r²SCAN predicts that hexagonal AlGe [P6_3/mmc] has a volume of 22.7 Å³/atom. BSE on r²SCAN gives monoclinic Pb2P2Se6 [P2_1/c] a linear dichroism of the P K edge of 0.13 Mb and a depth of the P K edge's first peak under the conduction band by the Bethe-Salpeter equation of 0.2 eV. AMSET without the carriers' screening of phonons (r²SCAN's bands fitted to HSE06's, with spin-orbit coupling) gives Sr2La2O5 [Cmce] a share of polar phonons in the pure crystal's scattering of electrons at 600 K of 99 %, a ratio of the best axis's peak power factor with electrons at 600 K by AMSET to the worst axis's at that doping of 10.1, a peak power factor with electrons at 600 K by AMSET along the best axis of 2.7 μW/(cm K²), a conductivity with 10¹⁹ electrons per cm³ at 600 K by AMSET of 4 S/cm and a mobility with 10¹⁹ electrons per cm³ at 600 K by AMSET of 3 cm²/(V s). HSE predicts that orthorhombic CaTa2O6 [Pnma] has an energy of formation of -3.12 eV/atom. r²SCAN+rVV10 predicts that monoclinic Cu2CdSnSe3S [Cm] has a density of 5.58 g/cm³, an energy above competing phases of 14 meV/atom and a cohesive energy of 3.49 eV/atom. r²SCAN predicts that the orthorhombic CaNi2Sn(001) surface [Pmma] (no spin) has a surface energy of 0.47 J/m2. HSE gives delafossite LaCuO2 a lattice thermal conductivity along a at 300 K by the Boltzmann equation in HSE06 of 14.33 W/(m K), a lattice thermal conductivity along b at 300 K by the Boltzmann equation in HSE06 of 14.33 W/(m K), a lattice thermal conductivity along c at 300 K by the Boltzmann equation in HSE06 of 24.25 W/(m K), a free path beyond which half of the heat is carried at 300 K by the Boltzmann equation in HSE06 of 167.3 nm, a mean lattice thermal conductivity with one isotope of each element at 300 K by the Boltzmann equation in HSE06 of 17.71 W/(m K) and a share of the heat-carrying phonons' scattering that is by four-phonon collisions at 300 K by the Boltzmann equation in HSE06 of 12.0 %. r²SCAN+rVV10 predicts that the orthorhombic ZnInAsTe(010) surface [Pmn2_1] has a surface energy of 0.41 J/m2. r²SCAN predicts that Rb2SnAs2 [Ibam] has a lattice thermal conductivity along a at 300 K by the Boltzmann equation in r2SCAN of 0.57 W/(m K), a lattice thermal conductivity along b at 300 K by the Boltzmann equation in r2SCAN of 0.49 W/(m K), a lattice thermal conductivity along c at 300 K by the Boltzmann equation in r2SCAN of 1.26 W/(m K), a free path beyond which half of the heat is carried at 300 K by the Boltzmann equation in r2SCAN of 7.0 nm, a mean lattice thermal conductivity with one isotope of each element at 300 K by the Boltzmann equation in r2SCAN of 0.78 W/(m K) and a share of the heat-carrying phonons' scattering that is by four-phonon collisions at 300 K by the Boltzmann equation in r2SCAN of 16.6 %. Boltzmann equation in the hybrid HSE06 gives orthorhombic BaNb2O6 [Pbam] (temperature: 300) a mean lattice thermal conductivity at 300 K by the Boltzmann equation in HSE06 of 3.26 W/(m K), a lattice thermal conductivity in its worst direction at 300 K by the Boltzmann equation in HSE06 of 1.56 W/(m K), a ratio of the best direction's lattice thermal conductivity to the worst's at 300 K by the Boltzmann equation in HSE06 of 4.04, a mean width of the phonons, as a share of their frequency, at 300 K by the Boltzmann equation in HSE06 of 4.58 % and a share of the lattice thermal conductivity that is tunnelling between modes at 300 K by the Boltzmann equation in HSE06 of 20.50 %. r²SCAN predicts that Ca2ZrTiSi2O10 [P-1] has a lattice thermal conductivity along a at 300 K by the Boltzmann equation in r2SCAN of 3.25 W/(m K), a lattice thermal conductivity along b at 300 K by the Boltzmann equation in r2SCAN of 3.63 W/(m K), a lattice thermal conductivity along c at 300 K by the Boltzmann equation in r2SCAN of 2.90 W/(m K), a free path beyond which half of the heat is carried at 300 K by the Boltzmann equation in r2SCAN of 6.7 nm, a mean lattice thermal conductivity with one isotope of each element at 300 K by the Boltzmann equation in r2SCAN of 3.30 W/(m K) and a share of the heat-carrying phonons' scattering that is by four-phonon collisions at 300 K by the Boltzmann equation in r2SCAN of 13.0 %. r²SCAN gives Mg2OSe [Pmmn] a lattice thermal conductivity along a at 300 K by the Boltzmann equation in r2SCAN of 6.46 W/(m K), a lattice thermal conductivity along b at 300 K by the Boltzmann equation in r2SCAN of 11.10 W/(m K), a lattice thermal conductivity along c at 300 K by the Boltzmann equation in r2SCAN of 5.61 W/(m K), a free path beyond which half of the heat is carried at 300 K by the Boltzmann equation in r2SCAN of 15.3 nm, a mean lattice thermal conductivity with one isotope of each element at 300 K by the Boltzmann equation in r2SCAN of 7.96 W/(m K) and a share of the heat-carrying phonons' scattering that is by four-phonon collisions at 300 K by the Boltzmann equation in r2SCAN of 8.6 %. r²SCAN predicts that tetragonal Cu2TeBr [P4mm] has a net moment of 0.00 μB/atom. r²SCAN gives monoclinic MgCd2Te3 [Cc] a lattice thermal conductivity in its best direction at 300 K by the Boltzmann equation in r2SCAN of 4.15 W/(m K) and a rise in the lattice thermal conductivity in r2SCAN at 300 K with one isotope of each element of 1.16 %. r²SCAN+rVV10 gives chalcopyrite AgAlS2 a lattice thermal conductivity in its best direction at 300 K by the Boltzmann equation in r2SCAN of 1.17 W/(m K). Meep, on r²SCAN with the gap of HSE06 predicts that cubic CdSc2Se4 [Fd-3m] has an efficiency of a flat lens's zone at 532 nm of 49.8 %. r²SCAN, from the Fermi surface predicts that hexagonal TiAs [P6_3/mmc] has a mean plasma frequency of 2.57 eV. G0W0@r²SCAN gives BaCdBi2 [I4/mmm] a narrowing of the bands at the Fermi level by G0W0 from r2SCAN of -6 %, an occupied bandwidth by G0W0 from r2SCAN of 4.99 eV and a quasiparticle weight Z at the Fermi level by G0W0 from r2SCAN of 0.705. Boltzmann equation in r²SCAN predicts that monoclinic BaMgCoN2 [C2/m] has a share of the lattice thermal conductivity that is tunnelling between modes at 300 K by the Boltzmann equation in r2SCAN of 2.96 % and a mean width of the phonons, as a share of their frequency, in r2SCAN at 300 K of 2.4 %. r²SCAN gives monoclinic Ca3AgZn [P2_1/m] a net moment of 0.00 μB/atom. r²SCAN gives tetragonal Ta2Ge [I4/mcm] (no spin) an energy of formation of -0.33 eV/atom. r²SCAN gives Sr2Pd6As5 [I4/mmm] a phonon-limited resistivity at 300 K along the best direction in r2SCAN, with any correction for spin-orbit coupling of 49.98 μΩ cm. r²SCAN, with independent particles predicts that NaFe3Al9 [C2/m] has a film's extinction coefficient k at 193 nm of 2.46 and a film's refractive index n at 193 nm of 0.84. HSE06+D3 predicts that rhombohedral CdGa4P4S [R3m] has a computed least direct gap of 2.47 eV, a density of 4.43 g/cm³ and an energy above competing phases of 20 meV/atom.